First-principles data

a shorted capacitor of polar (Pca21) Hf0.5Zr0.5O2 (001) between Ti-ended TiN(111) electrodes, 8 cation planes thick, ordered alloy, rock-salt TiN strained to fit the film, abrupt single-domain model, polarization counted from cubic fluorite, with Ru in place of the metal of the electrode's first plane at its top interface by RPBE on r2SCAN+rVV10 geometries (remark: not checked against measurements; such voltages were far off in lab checks, mostly with the wrong sign) -> (φ_n^top − φ_n^bottom)/e at zero displacement field 1.11 V